Computed values

* gas-phase DEA channel FeI(CO) + e⁻ → FeI⁻ + CO: B2GP-PLYP-D3(BJ)//ωB97X-D3(BJ) (remark: not checked against measurements) thermochemical threshold energy at 0 K 0.36 eV
* the gas-phase ion-pair formation e⁻ + 1-C6H12 → CH3CH2CHCH2CHCH2⁺ + H⁻ + e⁻, parent molecule: 1-hexene: r²SCAN-D4//ωB97X-D3(BJ) (remark: not checked against measurements) thermochemical threshold energy at 0 K 10.02 eV
* the gas-phase dissociative ionization e⁻ + Re(O)Me → ReMe + O⁺ + 2 e⁻: B2GP-PLYP-D3(BJ)//ωB97X-D3(BJ) (remark: not checked against measurements; includes a large, rough spin-orbit shift) thermochemical threshold energy at 0 K 20.30 eV
* the gas-phase ion-pair formation e⁻ + BMeF → BF⁺ + CH3⁻ + e⁻: r²SCAN-D4//ωB97X-D3(BJ) (remark: not checked against measurements) thermochemical threshold energy at 0 K 13.18 eV
* gas-phase dissociative electron attachment e⁻ + ZnMe(OCH2CF3) → Zn(OCH2CF3) + CH3⁻: B2GP-PLYP-D3(BJ)//ωB97X-D3(BJ) (remark: not checked against measurements) thermochemical threshold energy at 0 K 3.21 eV
* gas-phase electron–TaFCl₄ collision process yielding the TaFCl₃⁺ fragment ion, a neutral Cl atom and 2 free electrons: B2GP-PLYP-D3(BJ)//ωB97X-D3(BJ) (remark: not checked against measurements) thermochemical threshold energy at 0 K 11.06 eV
* the gas-phase dissociative electron attachment e⁻ + SiF(OH) → Si(OH) + F⁻: r²SCAN-D4//ωB97X-D3(BJ) (remark: not checked against measurements) thermochemical threshold energy at 0 K 3.14 eV
* the gas-phase dissociative electron attachment e⁻ + SeBr → Se + Br⁻: ωB97M-V//ωB97X-D3(BJ) (remark: not checked against measurements) thermochemical threshold energy at 0 K -1.00 eV
* gas-phase DEA channel PtO(OH) + e⁻ → PtO⁻ + OH: CCSD(T)//ωB97X-D3(BJ) (remark: not checked against measurements; some of this molecule's thresholds have a large triples correction; spin-contaminated) thermochemical threshold energy at 0 K 1.27 eV
* the gas-phase dissociative electron attachment e⁻ + tmeda → CH2NMe2⁻ + CH2NMe2, parent molecule: tetramethylethylenediamine: CCSD(T)//ωB97X-D3(BJ) (remark: not checked against measurements) thermochemical threshold energy at 0 K 3.28 eV
* gas-phase ion-pair formation e⁻ + SnMeI3 → SnI3⁻ + CH3⁺ + e⁻: PBE0-D3(BJ)//ωB97X-D3(BJ) (remark: not checked against measurements) thermochemical threshold energy at 0 K 8.71 eV
* gas-phase dissociative electron attachment e⁻ + MoMeF3 → MoMeF2⁻ + F: CCSD(T)//ωB97X-D3(BJ) (remark: not checked against measurements) thermochemical threshold energy at 0 K 3.94 eV